Calculated properties

triclinic lanthanum stannate (La₂Sn₂O₇) (P1̄, no. 2), (100)-oriented surface
functional: r2SCAN
surface energy: 0.83 J/m2

hexagonal Ba3 C3 Co1 N3 (P6₃/m, no. 176), (0001)-oriented surface, no spin
functional: r2SCAN
surface energy: 0.60 J/m2

hexagonal yttrium niobium nitride (YNbN₂) (P6₃/mmc, no. 194), (101̄1)-oriented surface
functional: r2SCAN
surface energy: 2.28 J/m2

wurtzite BP (P63mc), (10-10) surface
functional: r2SCAN
surface energy: 1.59 J/m2

CsAgTe3 (C2/c), (021) surface
functional: r2SCAN+rVV10
surface energy: 0.27 J/m2

ZnInAsTe (I212121), (102) surface
functional: r2SCAN+rVV10
surface energy: 0.57 J/m2

hexagonal Ge1 H1 Ta1 (P6̄m2, no. 187), (213̄1)-oriented surface
functional: r2SCAN
surface energy: 1.92 J/m2

Sc3Ni4Ge4 (Immm), (015) surface, no spin
functional: r2SCAN+rVV10
surface energy: 1.85 J/m2